Computed values

## tetragonal RbKMg₂Sb₂ [P4mm]
WC results
calculated band gap Eg: 1.2 eV

## monoclinic AgClBr₂ [C2/m]
HISS+SOC results
calculated band gap Eg: 1.7 eV

## Rb2NaRhBr6, (10-10) film, about 13 Å thick (on the ordered crystal's own axes), with Cs for the outermost Rb
HSE results
calculated band gap Eg: 3.2 eV

## orthorhombic LiCu₂Ag₂Zn₄ [Immm]
HSE03 results
calculated band gap Eg: 0.0 eV

## TiCo [Pnma], (100) surface, 5.2 Å film
optB88-vdW results
calculated band gap Eg: 0.0 eV
measured: bulk TiCo (Pm-3m): band gap = 0 eV (a metal, no gap)

## Mg₂LaAs₂, slab model of the (101̄1) surface, ~10 Å thick, indexed on the ordered crystal's axes, outermost As replaced by Bi
HSE results
calculated band gap Eg: 0.0 eV

## trigonal RuRhCoAl [P3m1]
HISS results
calculated band gap Eg: 0.0 eV

## orthorhombic Ba₃Au₃In₆Si₂Ge [Fmm2]
GGA-PBEsol results
calculated band gap Eg: 0.0 eV

## tetragonal Ca₉In₄ [I4/m], (101) surface plane, 4.9 Å slab
GGA-PBEsol results
calculated band gap Eg: 0.0 eV

## WGeAs [C2/m], (110) surface, 12.1 Å film
BEEF-vdW results
calculated band gap Eg: 0.0 eV

## orthorhombic RuCoAl [Cmcm], (001) surface plane, 4.2 Å slab
LDA results
calculated band gap Eg: 0.0 eV

## cubic Pd₂AgSn [Fm3̄m]
LDA results
calculated band gap Eg: 0.0 eV